gallium(III) arsenide, gallium antisite on the arsenic site next to carbon incorporated on the arsenic sublattice, charge 0, spin 1/2, about Cs symmetry, nucleus: As with 4 Ga at 2.45 to 2.47 Å, 4.02 Å from the atom with the most spin, mean of 2 alike by PBEsol on HSE06 geometries (remark: probably depends on the cell's size; the sign means little, as η is near 1) → eQV_zz/h at the ⁷⁵As nucleus 14.2 MHz